Computed values

crystal & system & functional & remark & result \\
\hline
reaction IrCp(CO)2* + O* → IrCp(CO)* + CO2* on Ir(111) precovered with 5.0 O per nm² & 1.61 nm² cell & rev-vdW-DF2 & this method missed its lab check on clean surfaces' barriers; an adsorbate's ring lies on the surface, and has nearly left its metal & activation barrier from the separately adsorbed reactants 1.65 eV \\
the reaction Rh(acac)(cod)* + O* → Rh(cod)* + CH3C(O)2CHC(CH3)O* on Rh(100) & acac: acetylacetonate, cod: 1,5-cyclooctadiene & optB88-vdW//rev-vdW-DF2 & the same calculation in rev-vdW-DF2 missed its lab check; only an estimate, as no saddle converged & activation barrier from the separately adsorbed reactants 0.65 eV \\
surface reaction H2O(ads) + I(ads) → HI(ads) + OH(ads) on Mo(110) bearing 6.2 preadsorbed I per nm² & 1.12 nm² cell & r2SCAN+rVV10//rev-vdW-DF2 & the same calculation in rev-vdW-DF2 missed its lab check on clean surfaces' barriers; the path may rise further; only an estimate, as no saddle converged & activation barrier from the separately adsorbed reactants 1.16 eV; reverse activation barrier from the separately adsorbed products 0.07 eV \\